DFT results

Co2NiGa (P4/mmm) by SCAN+rVV10 => net moment 0.78 μB/atom
chromium hafnium vanadium nitride Cr2HfVN4 (R3m), (11-20) surface plane, slab thickness = 6.0 Å by r2SCAN (remark: doubtful) => net moment 0.75 μB/atom
intermetallic PdNi, film with its surfaces parallel to the (001) planes, approximately 9 Å thick, {311} in cubic notation, with cobalt replacing the outermost palladium by PBEsol => net moment 0.88 μB/atom
intermetallic RuCo4Ni2 (I4mm) by r2SCAN => net moment 1.31 μB/atom
intermetallic CoPdNi2 (I-4m2), (100) surface plane, slab thickness = 3.6 Å by PBEsol+SOC => net moment 0.94 μB/atom
intermetallic Ru2IrCo4 (R3m) by vdW-DF-C09 => net moment 0.79 μB/atom
IrK2Cl2Br4 (C2/m), (001) surface plane, slab thickness = 11.7 Å by MGGAC => net moment 0.11 μB/atom
CoPt2Ni (Pmm2), (110) surface, 8.6 Å film by PBEsol => net moment 0.85 μB/atom
intermetallic Fe2PtAu (P4/mmm) by PBEsol => net moment 1.54 μB/atom
intermetallic Hf3Ru2Pd, film with its surfaces parallel to the (101) planes, approximately 12 Å thick, {310} in cubic notation, with iron replacing the outermost ruthenium by HSE06 => net moment 0.08 μB/atom
intermetallic MgFe2 (P6_3/mmc), (10-10) surface plane, slab thickness = 4.1 Å by MGGAC => net moment 1.85 μB/atom
molybdenum oxide MoO2, film with its surfaces parallel to the (111) planes, approximately 8 Å thick, with S on the outermost O sites by WC => net moment 0.18 μB/atom
intermetallic IrNi5CuAu (Immm) by v2-sregTM (remark: doubtful) => net moment 0.33 μB/atom
intermetallic IrRhCoAl3 (P4mm) by r2SCAN => net moment 0.07 μB/atom
VSn2 (P6422), (11-20) surface, 11.3 Å film by r2SCAN => net moment 0.69 μB/atom
terbium oxide Tb2O3 (P-3m1), (0001) surface plane, slab thickness = 17.3 Å by r2SCAN (remark: doubtful: the cell isn't fully relaxed) => net moment 2.40 μB/atom